Computed values

Compound; Symmetry; Theory; Net moment [μB/atom]
SrNi2Sn2O7; No. 139; r2SCAN+U; 0.0
MgNi2O4; No. 8; r2SCAN+U; 0.2
CsNaCoCl4; No. 11; r2SCAN+U+rVV10; 0.0
AgPbPuO5; C2/c; r2SCAN+U; 0.0
Ag2NiF8; No. 14; r2SCAN+U; 0.0
Ag3P2S8; No. 164; r2SCAN+rVV10; 0.2
La3Ga3Al2; Cmcm; r²SCAN; 0.0
Np2Be4AlSi3; No. 115; r²SCAN; 0.8
SrNb10SiO19; No. 173; r²SCAN; 0.0
La3Sc7Ir4; C2/m; r²SCAN; 0.0
Ag2RhF6; No. 136; r²SCAN; 0.1
MnFe2Pt9; No. 123; r²SCAN; 1.2